DFT results

Calculations on a free-standing (101) film of 8 cation layers cut from monoclinic (P21/c) Hf0.5Zr0.5O2 (Hf and Zr in alternate planes, with 3 H2O taken up on each face per 41 Å² cell) with r²SCAN+rVV10 (remark: not checked against measurements; sensitive to the arrangement of H; the k-mesh can miss a band edge) yield a depth of the bulk conduction band minimum below the mean vacuum level of the two faces of 1.84 eV.
Calculations on a Mo_{In}-Ga_{In} pair in bixbyite In2O3 (charge state +2, total spin 1/2, In sites with CN = 6 (avg. In–O 2.19 Å) and CN = 6 (avg. 2.19 Å), point group ≈ C1) with PBEsol on HSE06 geometries yield a sum of Ga atomic spin populations of 0.00 electrons, a sum of In atomic spin populations of 0.11 electrons, a sum of Mo atomic spin populations of 0.62 electrons and a sum of O atomic spin populations of 0.26 electrons.
Calculations on Y on Al's site next to interstitial O in alpha-Al2O3 in R-3c (charge +1, spin 1/2, about C1 symmetry, nucleus: O with 3 Al at 1.85 to 1.98 Å and 1 Y at 2.31 Å, 3.34 Å from the atom with the most spin) with r²SCAN on HSE06 geometries yield a ¹⁷O quadrupole coupling constant of 2.29 MHz and a site spin magnetisation (Voronoi-cell integration) of 0.062 electrons.
Calculations on the R3m phase of InGaZnO4 with scandium impurities occupying 6.25% of the gallium lattice sites (7.7×10²⁰ per cm³) (Ga/Zn layer-ordered crystal, periodic neutral dopants, pristine r2SCAN cell, no SOC) with TASK on r²SCAN geometries (remark: not checked against measurements) yield a VBM shift upon doping, with host-core alignment of 0.001 eV, a spectral weight PKm(k) of the valence band edge state of 99 %, a proportion of the VBM wavefunction residing on Sc of 0.1 %, a dopant-induced CB edge shift (host-core reference) of 0.078 eV, a conduction-band-edge spectral weight after doping of 98 % and a Sc character of the CBM of 0.4 %.
Calculations on the reaction [V(H2O)6]³⁺ + C6H4O2²⁻ ⇌ [V(C6H4O2)(H2O)4]⁺ + 2 H2O in aqueous solution (ligand, in any protonation state: catecholate) with PBE0-D3(BJ)/SMD//B3LYP-D4 with 12 explicit outer waters (remark: the same calculation in ωB97M-V/SMD missed its lab check; the method's mean absolute error on like measurements is 3.3 log units) yield a log₁₀ K_bind (25 °C) of 24.1.
With rev-vdW-DF2, we obtain for diffusion of subsurface F toward the Al/Co-terminated CoAl(110) surface (the most weakly bound atom of an adsorbed layer of 10.3 F atoms/nm² (7 per cell), with the others left on the surface, from its most stable site 2.15 to 4.3 Å deep to that on the surface) (remark: not checked against measurements; the saddle leads to a state with another adatom moved; not the effective barrier, as the route passes a lower minimum that would trap the atom) a saddle-point energy relative to the initial site, ZPE not included of 0.04 eV.
Calculations on the reaction Si-CH3 + H2S → Si-SH + CH4 of one molecule with one Si-CH3 bond in organosilicate glass (SiCOH) with CH3/Si = 1/3 (Si30C10O55H30 model) (a single typical 1.83 Å bond between the attacked Si (bound to 3 O, 1 C) and the leaving C (bound to 3 H, 1 Si, angles to the bond 110°, 111°, 112°)) with r²SCAN+rVV10 (remark: this method missed its lab check on reaction energies; the glass is a bond-switching model) yield an E(reacted glass) + E(gas-phase by-product) − E(pristine glass) − E(gas-phase reactant) of -0.62 eV.
Calculations on an ordered monolayer of the phosphonic acid C11H23O3P (R-PO(OH)2 → RPO3H* + ½ H2, R = undec-10-enyl) on bare Ta(110) with r²SCAN+rVV10 on rev-vdW-DF2 geometries (remark: not checked against measurements; a small difference, which magnifies errors) yield a reaction energy ΔEr per molecule inserted into the monolayer (from 3.72 to 4.35 molecules/nm², negative if downhill) of -3.3 eV and a reaction energy ΔEr per molecule inserted into the monolayer (from 4.35 to 5.21 molecules/nm², negative if downhill) of -2.9 eV.
With r²SCAN on HSE06 geometries, we obtain for F on O's site next to F on O's site in HfSiO4 in I41/amd (charge +1, spin 1/2, about C2 symmetry, nucleus: Si with 2 O at 1.63 Å and 2 F at 1.79 Å, with the most spin) (remark: this charge is never the stable one) a site spin magnetisation (Voronoi-cell integration) of 0.562 electrons.
With DD-PBE0 on HSE06 geometries, we obtain for an Y_{La}-N_{O} pair in hexagonal La2O3 in No. 164 (charge 0, spin 1/2, on the O site with 6 La at a mean 2.73 Å, about Cs symmetry, nucleus: N with 1 Y at 2.69 Å, 5 La at 2.71 to 2.87 Å and 2 O at 3.05 Å, part of the defect and with the most spin) a ¹⁴N isotropic hyperfine coupling constant of 12.9 MHz, a ¹⁴N dipolar HFCC A_dip (A∥ = A_iso + 2A_dip) of 35.7 MHz, a ¹⁴N quadrupole coupling constant e²qQ/h of 6.16 MHz and a site spin magnetisation (Voronoi-cell integration) of 0.893 electrons.
Calculations on an O atom (bonded to 2 In and 1 Ga; 3.56 Å from the defect) at an O vacancy holding one H (charge +1; as H on metal; the missing O was bonded to 3 In and 1 Ga; nearest metals In at 2.2 Å, In at 2.2 Å, In at 2.2 Å, Ga at 2.3 Å and Ga at 4.0 Å) in a-In-Ga-O (cation ratio In:Ga = 2:1) with r2SCAN meta-GGA (remark: not checked against measurements; a learned potential made the glass; without the cell's charged background, about 0.2 eV higher per unit of positive charge; with the core hole its sign may differ) yield an O 1s binding energy shift without final-state effects, relative to the O average in the defect-free film of 0.40 eV and an initial-state O 1s core-level binding energy shift relative to the same atom in the defect-free structure of 0.18 eV.
Calculations on AlH3(N(CH3)3) adsorbed on Al-terminated D023-ZrAl3(110) with detailed balance with unit sticking on rev-vdW-DF2 (remark: this method missed its lab check on binding energies; some starts fell apart, so it may be short-lived) yield a log10 of the rate constant for desorption in s⁻¹ at 200 °C of -0.4, a log10 of the rate constant for desorption in s⁻¹ at 300 °C of 2.7 and a log10 of the rate constant for desorption in s⁻¹ at 400 °C of 4.9.
With r²SCAN molecular dynamics, we obtain for one impact of a neutral 5 eV H atom on initially bare Si(100), with buckled dimers (p(2×2)), after adding 13.5 F per nm² (incident along the normal, aimed at a point 0.1 Å from the highest Si atom, on a line that passes 1.30 Å from F 0.8 Å above the top and 1.50 Å from F 0.6 Å above the top, slab at 0 K, at the moment of the greatest force on the projectile) (remark: one trajectory, not a mean) a force acting on the projectile of 18.4 eV/Å, an internuclear distance between the projectile and the closest Si atom of 1.11 Å, a projectile depth coordinate measured from the host's highest atom (positive into the solid) of -1.10 Å and an Ek(projectile) of 0.66 eV.
Calculations on the reaction Ni(tmeda)Cl2* → Ni(tmeda)Cl* + Cl* on Al/Ni-terminated NiAl(110) precovered with 5.5 C2H5 per nm² (1.64 nm² cell, tmeda: tetramethylethylenediamine) with rev-vdW-DF2 (remark: the layer has a lower arrangement that the search missed; the saddle has no imaginary mode on a rigid slab; the layer rearranges into a higher form than its reference, and a lower one may exist; the search may have missed a lower arrangement of the layer) yield a dTS(Ni-Cl), breaking bond of 3.31 Å, a Bader charge on the adsorbate in the transition state (net) of -0.69 e and a ZPE correction to Ea,fwd of -0.02 eV.
With r²SCAN+rVV10, we obtain for InMe3 adsorbed on bare rutile GeO2(110) (coverage 0.93 per nm², reacted: split into InC2H6 (on O) and CH3 (on Ge), 1 In-C bond opened) (remark: not checked against measurements; depends on the slab's thickness) a ΔE_ads, reactive, from the gas phase (exothermic < 0) of -3.12 eV.
Calculations on W dissolved in RhSi in No. 62 (element-rich limits at μi = μi(pure element) or where a vacancy formation energy reaches zero, other compounds neglected) with PBEsol on r²SCAN geometries (remark: the same calculation in r2SCAN missed its lab check; this route is in doubt) yield an equilibrium Ea for Rh-vacancy-assisted diffusion from the ground-state site, Rh-rich of 5.73 eV and a Q (V_Rh mechanism, equilibrium, Si-rich, from the most stable site) of 3.63 eV.